r²SCAN+rVV10 gives a Ta interstitial (Ta_i) in ZnTe (zinc telluride) (F-43m) (remark: the spin is unsure; a lower state may be missing) an on-site magnetic moment of Ta in the 0 charge state, integrated over the PAW sphere of 0.58 Bohr magnetons. r²SCAN predicts that Ta on Ga's site in GaAl7N8 (Cm) (an ordered alloy) (remark: the spin is unsure) has an on-site magnetic moment of Ta in the -1 charge state, integrated over the PAW sphere of 1.24 Bohr magnetons. r²SCAN+rVV10 predicts that a substitutional Ta impurity at the B site (Ta_B) in h-boron nitride (remark: the spin is unsure) has an on-site magnetic moment of Ta in the 0 charge state, integrated over the PAW sphere of 0.98 Bohr magnetons and an on-site magnetic moment of Ta in the -1 charge state, integrated over the PAW sphere of 0.47 Bohr magnetons. r²SCAN predicts that a substitutional Ta impurity at the Y site (Ta_Y) in YAG (yttrium aluminum garnet) (remark: the spin is unsure) has an on-site magnetic moment of Ta in the -1 charge state, integrated over the PAW sphere of 0.85 Bohr magnetons. r²SCAN gives interstitial Ta in monoclinic HfO2 (P21/c) (remark: the spin is unsure; a lower state may be missing) an on-site magnetic moment of Ta in the +4 charge state, integrated over the PAW sphere of 0.49 Bohr magnetons, an on-site magnetic moment of Ta in the +2 charge state, integrated over the PAW sphere of 0.45 Bohr magnetons and an on-site magnetic moment of Ta in the 0 charge state, integrated over the PAW sphere of 0.31 Bohr magnetons. r²SCAN predicts that a substitutional Ta impurity at the Al site (Ta_Al) in wurtzite aluminum nitride (P63mc) (remark: the spin is unsure) has an on-site magnetic moment of Ta in the -1 charge state, integrated over the PAW sphere of 1.41 Bohr magnetons. r²SCAN gives a Ta interstitial (Ta_i) in CuAu-I Ga0.5Al0.5As (alloy with an ordered atomic arrangement) (remark: the spin is unsure; a lower state may be missing) an on-site magnetic moment of Ta in the 0 charge state, integrated over the PAW sphere of 0.55 Bohr magnetons.